Crystal, Space group, Case, Functional, "κ_l,avg (500 K, phonon BTE, r2SCAN) [W/(m·K)]", "Lattice thermal conductivity along the least conductive direction at 500 K (BTE, r2SCAN) [W/(m·K)]", Ratio of largest to smallest principal lattice thermal conductivity at 500 K from the phonon Boltzmann equation at the r²SCAN level, "Mean ratio of phonon line width to phonon frequency at 500 K (DFT-BTE, r2SCAN) [%]", Fraction of the phonon thermal conductivity carried by interband tunneling at 500 K (r2SCAN BTE) [%]
MgCdZn2S4, I-42m, temperature: 500, Boltzmann equation in r2SCAN, 5.99, 5.54, 1.12, 2.49, 2.51